The reaction [C6H5N]H* + Hf(NMe2)4 → [C6H5N]Hf(NMe2)3* + HNMe2 (Hf(NMe2)4 = tetrakis(dimethylamido)hafnium) at a full inhibitor layer of aniline (bound by aniline → C6H6N* + H*; 1.7 per nm²), less one molecule per cell, on pristine amorphous HfO2 (1.19 nm² cell, gas at 10 Pa) was studied in transition-state theory on optB88-vdW//r2SCAN+rVV10 (remark: not checked against measurements; one patch of a glass that a learned potential made; the reference layer relaxed to a lower form; with estimated vibrations), where its log10 of the rate constant of the reaction from the adsorbed state in s⁻¹ (250 °C) equals 1.5.

Within transition-state theory on optB88-vdW//r2SCAN+rVV10, the reaction Ru(tmm)(CO)3 → Ru(tmm)(CO)2* + CO (Ru(tmm)(CO)3 = tricarbonyl(trimethylenemethane)ruthenium) at a full inhibitor layer of phenylphosphonic acid (bound by PhPO3H2 + OH* → PC6H6O3* + H2O; 3.4 per nm²) on OH-terminated amorphous SiO2 (4.1 OH nm⁻²) (1.45 nm² cell, gas at 10 Pa) (remark: not checked against measurements; from a constrained structure, not a true saddle; one patch of a glass that a learned potential made; the slab has a lower form; with estimated vibrations) is found to have a log10 of the rate constant of the reaction from the adsorbed state in s⁻¹ (250 °C) of -49.0.

The reaction Ru(chd)(CO)3 → RuC8H7O2* + H* + CO* (in which further bonds part too; Ru(chd)(CO)3 = tricarbonyl(1,3-cyclohexadiene)ruthenium) on bare Cu(111) (0.88 nm² cell, gas at 10 Pa) was studied in transition-state theory on optB88-vdW//r2SCAN+rVV10 (remark: r2SCAN+rVV10 missed its lab check on sticking probabilities; a lower, reacted state exists), where its log10 of the rate constant of the reaction from the adsorbed state in s⁻¹ (250 °C) equals 1.6.